r²SCAN run on Cu3Na2RbP2 (space group #166), neutral P interstitial, 32-site supercell, all Δμ = 0 relative to the elemental phases finished: formation energy E_f = 1.8 eV
LDA run on Al2Ga6N5As3 (space group #1), neutral N-site vacancy (site 1 of 5), 32-site supercell, all Δμ = 0 relative to the elemental phases (remark: doubtful: it includes the strain energy of another functional's geometry) finished: formation energy E_f = 2.3 eV
r²SCAN run on Al3In3P5As (space group #1), neutral P-site vacancy (site 4 of 5), 24-site supercell, all Δμ = 0 relative to the elemental phases finished: formation energy E_f = 3.5 eV
PET-OMat-S (machine-learned potential) run on Pb5SSe3Te (space group Cm), neutral Se vacancy (site 2 of 3), 30-atom cell, from the pure elements finished: formation energy E_f = 2.1 eV
HSE06 run on Cd4ZnSe4Te (space group Cm), neutral Se vacancy (site 2 of 4), 30-atom cell, from the pure elements (remark: doubtful: it includes the strain energy of another functional's geometry) finished: formation energy E_f = 3.0 eV
HSE06 run on Ag4Al3 (space group R3), neutral Al-on-Ag antisite (site 1 of 2), 28-atom cell, Ag-rich (remark: doubtful: it includes the strain energy of another functional's geometry) finished: formation energy E_f = 0.3 eV
OFR2 run on ZrTl2Se3 (space group #11), neutral Se-site vacancy (3-fold site), 24-site supercell, all Δμ = 0 relative to the elemental phases (remark: doubtful: it includes the strain energy of another functional's geometry) finished: formation energy E_f = 3.4 eV
PET-OMat-S (machine-learned potential) run on TiHf2S2Se4 (space group #164), neutral Ti-site vacancy, 36-site supercell, all Δμ = 0 relative to the elemental phases (remark: doubtful: it includes the strain energy of another functional's geometry) finished: formation energy E_f = 7.0 eV
r²SCAN run on Au2Pd7 (space group #162), neutral Pd-on-Au antisite defect, in the gold-rich limit, using a cell of 27 atoms finished: formation energy E_f = 0.2 eV
BEEF-vdW run on Ge2Si (space group #25), neutral Si-on-Ge antisite defect (site 8 of 8), in the silicon-rich limit, using a cell of 48 atoms (remark: doubtful: it includes the strain energy of another functional's geometry) finished: formation energy E_f = 0.0 eV
r²SCAN run on CoWGe2Si2 (space group #123), neutral Ge-site vacancy, 24-site supercell, all Δμ = 0 relative to the elemental phases finished: formation energy E_f = -1.0 eV
HSE06 run on SrIr4Zn8 (space group C2/m), neutral N interstitial, 26-atom cell, from the pure elements (remark: doubtful: it includes the strain energy of another functional's geometry) finished: formation energy E_f = 2.0 eV